When the Cu$_2$SrSiS$_4$(100) surface (space group I$\bar{4}$2m) (d$_{slab}$ = 6.1 Å) is calculated with r2SCAN+SOC (remark: doubtful: it includes the strain energy of another functional's geometry), the E$_{surf}$ is 0.41 J/m^2.
We ran hybrid DFT (HSE06) on the (11-20) surface of SrMg2Rh (space group R3m) (4.6 Å film) (remark: doubtful: it includes the strain energy of another functional's geometry) and found that its E$_{surf}$ is 0.56 J/m^2.
We ran SevenNet-l3i5 (machine-learned potential) on the ordered Mg$_{0.4}$Cd$_{0.4}$Zn$_{0.2}$S(010) surface (space group Cm) (d$_{slab}$ = 4.0 Å) and found that its E$_{surf}$ is 0.38 J/m^2.
When the Ir$_2$YP$_2$(100) surface (space group P4/nmm) (d$_{slab}$ = 6.1 Å) is calculated with DFT-PBEsol, the E$_{surf}$ is 1.55 J/m^2.
When the ordered Rb$_2$Se$_{0.5}$Te$_{0.5}$(11$\bar{2}$0) surface (space group R$\bar{3}$m) (d$_{slab}$ = 11.6 Å) is calculated with DFT (LDA) (remark: doubtful: it includes the strain energy of another functional's geometry), the E$_{surf}$ is 0.29 J/m^2.
When the Mo$_6$W(001) surface (space group I4/mmm) (d$_{slab}$ = 11.0 Å) is calculated with hybrid DFT (HSE06) (remark: doubtful: it includes the strain energy of another functional's geometry), the E$_{surf}$ is 3.82 J/m^2.
When the SrPO$_3$F(001) surface (space group P2$_1$/c) (d$_{slab}$ = 6.9 Å) is calculated with hybrid DFT (HSE06), the E$_{surf}$ is 0.26 J/m^2.
We ran BEEF-vdW on the MnBaN$_3$(100) surface (space group Cmcm) (d$_{slab}$ = 8.3 Å) (remark: doubtful: it includes the strain energy of another functional's geometry) and found that its E$_{surf}$ is 0.91 J/m^2.